Calculated properties

cubic diamond (C), As on a lattice site, q = +1 by GGA-PBEsol (remark: from a small supercell, whose images affect the defect strongly) -> interatomic separation r(As-C) for the 4 C atoms closest to As 1.77 Å, spring constant along the As–C axis for each of the 4 nearest C atoms 29.8 eV/Å²